Calculated properties

We ran r²SCAN on orthorhombic LaAu intermetallic [Cmcm, #63] (+1% biaxial strain in the (001) plane, other dimensions held) and found that its calculated bandgap is 0.0 eV.

When hexagonal germanium dioxide is calculated with GW (G0W0@PBEsol), the calculated bandgap is 6.0 eV. Experimentally, it has a band gap of 6.6 eV (hexagonal, quartz type).

When BaSrHf2O6 [P4/mmm] (P4/mmm order with 33% unlike pairs) is calculated with r2SCAN0, the calculated bandgap is 6.2 eV.

We ran HSE06 on trigonal InGaAlSb₃ (indium gallium aluminum antimonide) [P3m1, #156] and found that its calculated bandgap is 0.4 eV.

When cubic Rb₂AuGaCl₆ (rubidium gold gallium chloride) [Fm3̄m, #225] is calculated with r²SCAN, the calculated bandgap is 0.0 eV.

We ran HSE06@PBE on orthorhombic zinc silicon nitride (ZnSiN₂) [Pna2₁, #33] (on the lattice of ZnGeN2) and found that its calculated bandgap is 3.7 eV.

We ran PBEsol on monoclinic silver orthovanadate (-1.5% biaxial strain in the (001) plane) and found that its calculated bandgap is 0.8 eV.

When monoclinic SnZn₂GeN₄ [Pc, #7] (-1% biaxial strain in the (010) plane) is calculated with PBE, the calculated bandgap is 0.7 eV.